{"compound": "F-terminated Si(100)-(2×1) (one F per dimer atom)", "system": "etch step (*Si)2(*SiF)SnF + HF(g) → (*Si)2SnF2 + *SiHF (HF breaking the Sn-Si dimer bond; Sn in place of the reacting Si atom), simulation box with 1.18 nm² in-plane area", "method": "HSE06-D3(BJ)//r²SCAN+rVV10 with a ωB97M-V cluster correction", "remark": "not checked against measurements", "adsorption energy before reaction (negative if bound) [eV]": -0.57}
{"compound": "O3 on hydroxylated α-Al2O3(1-102) (4.1 terminal OH, 4.1 bridging OH per nm²)", "system": "associative (non-dissociative) adsorption at 0.82 nm⁻²", "method": "HSE06-D3//r²SCAN+rVV10", "remark": "not checked against measurements", "adsorption energy (negative if bound) [eV]": -0.60}